Calculated properties

We ran DFT (LDA) on GaB<sub>4</sub>P<sub>4</sub>Sb (Imm2) and found that its density of states N(E) averaged over approximately E<sub>F</sub> ± 0.2 eV is 0.037 states/eV per atom.

We ran N12 on W2Co3PtNi2 (Pmm2) (+0.75% uniaxial strain along [001]) and found that its density of states N(E) averaged over approximately E<sub>F</sub> ± 0.2 eV is 0.803 states/eV per atom, its ΔE vs. the undeformed cell is 0.391 meV atom⁻¹ and its uniaxial stress (tension positive) is 1.635 GPa.

We ran vdW-DF-cx on YFeB (P4/nmm) and found that its density of states N(E) averaged over approximately E<sub>F</sub> ± 0.2 eV is 1.024 states/eV per atom, its spin polarization P close to the Fermi level is -17.46 % and its maximum local spin moment is 0.720 μB.

When LaZr<sub>2</sub>Ge (Cmcm) is calculated with DFT-PBEsol, the density of states N(E) averaged over approximately E<sub>F</sub> ± 0.2 eV is 1.234 states/eV per atom.

We ran r2SCAN-L on VWSi<sub>2</sub>C<sub>4</sub> (P3m1) and found that its density of states N(E) averaged over approximately E<sub>F</sub> ± 0.2 eV is 0.321 states/eV per atom.

When ZrPt7 (Fm-3m) (+3% uniaxial strain along [111], other dimensions held) is calculated with DFT-r2SCAN, the density of states N(E) averaged over approximately E<sub>F</sub> ± 0.2 eV is 0.971 states/eV per atom and the uniaxial stress (tension positive) is 9.732 GPa.

We ran r2SCAN+rVV10 on MnAlB (Cmmm) and found that its density of states N(E) averaged over approximately E<sub>F</sub> ± 0.2 eV is 0.368 states/eV per atom.

When Fe<sub>6</sub>GaGe (P4/mmm) (biaxially strained by +1.5% in the (001) plane) is calculated with rSCAN, the density of states N(E) averaged over approximately E<sub>F</sub> ± 0.2 eV is 0.439 states/eV per atom, the spin polarization P close to the Fermi level is 9.13 %, the maximum local spin moment is 2.632 μB, the ΔE vs. the undeformed cell is 1.878 meV atom⁻¹ and the average in-plane stress (tensile positive) is 1.882 GPa.

When LaRhSi<sub>2</sub> (Cmcm) (under uniaxial strain of +2% in the [010] direction) is calculated with r2SCAN-L, the density of states N(E) averaged over approximately E<sub>F</sub> ± 0.2 eV is 0.536 states/eV per atom.

When rocksalt VN (pressurized to 8 GPa) is calculated with GW (G0W0 from PBEsol), the density of states N(E) averaged over approximately E<sub>F</sub> ± 0.2 eV is 0.824 states/eV per atom and the average Fermi velocity is 4.465 10⁵ m/s.

We ran DFT-r2SCAN on MnNi2Li (Fm-3m) (on the lattice of MnPd2Li) and found that its density of states N(E) averaged over approximately E<sub>F</sub> ± 0.2 eV is 0.507 states/eV per atom, its average Fermi velocity is 5.214 10⁵ m/s, its spin polarization P close to the Fermi level is -38.48 % and its maximum local spin moment is 3.826 μB.

We ran OFR2 on hexagonal Sb2Te (P-3m1) (-1.5% uniaxial strain along [11-20]) and found that its density of states N(E) averaged over approximately E<sub>F</sub> ± 0.2 eV is 0.074 states/eV per atom.

When HfWS<sub>2</sub>Te<sub>2</sub> (P3m1) is calculated with DFT (LDA), the density of states N(E) averaged over approximately E<sub>F</sub> ± 0.2 eV is 0.271 states/eV per atom.

We ran SCAN+rVV10 on MgTi<sub>3</sub>Ru<sub>4</sub> (R-3m) and found that its density of states N(E) averaged over approximately E<sub>F</sub> ± 0.2 eV is 0.670 states/eV per atom.

We ran DFT (LDA) on Ir<sub>2</sub>TiGa (Fm-3m) and found that its density of states N(E) averaged over approximately E<sub>F</sub> ± 0.2 eV is 1.346 states/eV per atom and its average Fermi velocity is 1.876 10⁵ m/s.

When ScAsTe (P4/nmm) is calculated with DFT-PBEsol, the density of states N(E) averaged over approximately E<sub>F</sub> ± 0.2 eV is 0.371 states/eV per atom, the polycrystalline shear modulus in the Voigt-Reuss-Hill approximation is 42.54 GPa, the E<sub>VRH</sub> is 108.4 GPa, the elastic stiffness c11 is 142.2 GPa, the elastic stiffness c12 is 73.93 GPa and the elastic stiffness c13 is 43.91 GPa.

We ran vdW-DF-cx on PtNi2CuCo4 (P4mm) and found that its density of states N(E) averaged over approximately E<sub>F</sub> ± 0.2 eV is 1.242 states/eV per atom, its spin polarization P close to the Fermi level is -72.12 % and its maximum local spin moment is 1.704 μB.

When Sc<sub>4</sub>Ni (I4/m) is calculated with DFT-r2SCAN, the density of states N(E) averaged over approximately E<sub>F</sub> ± 0.2 eV is 1.159 states/eV per atom.

We ran DFT (LDA) on TiFe<sub>2</sub>Al (P4/mmm) (biaxially strained by -2.25% in the (100) plane) and found that its density of states N(E) averaged over approximately E<sub>F</sub> ± 0.2 eV is 1.160 states/eV per atom, its average Fermi velocity is 2.102 10⁵ m/s, its maximum local spin moment is 0.000 μB, its ΔE vs. the undeformed cell is 15.64 meV atom⁻¹ and its average in-plane stress (tensile positive) is -9.752 GPa.

When Nb4Au3 (P6/mmm) is calculated with DFT-PBEsol, the density of states N(E) averaged over approximately E<sub>F</sub> ± 0.2 eV is 0.947 states/eV per atom, the polycrystalline shear modulus in the Voigt-Reuss-Hill approximation is 74.35 GPa, the E<sub>VRH</sub> is 198.6 GPa, the elastic stiffness c11 is 296.8 GPa, the elastic stiffness c12 is 188.7 GPa and the elastic stiffness c13 is 118.9 GPa.

We ran GAM on Sc<sub>2</sub>Au<sub>2</sub>Zn<sub>3</sub> (C2/m) (biaxially strained by +1.2% in the (100) plane) and found that its density of states N(E) averaged over approximately E<sub>F</sub> ± 0.2 eV is 0.534 states/eV per atom.

We ran TASK on Ru<sub>2</sub>B<sub>3</sub> (P6<sub>3</sub>/mmc) and found that its density of states N(E) averaged over approximately E<sub>F</sub> ± 0.2 eV is 0.170 states/eV per atom.

We ran WC on CaLaCd (I4mm) and found that its density of states N(E) averaged over approximately E<sub>F</sub> ± 0.2 eV is 0.941 states/eV per atom and its average Fermi velocity is 3.023 10⁵ m/s.

We ran DFT-PBEsol on VNb3C2N2 (P3m1) and found that its density of states N(E) averaged over approximately E<sub>F</sub> ± 0.2 eV is 0.577 states/eV per atom.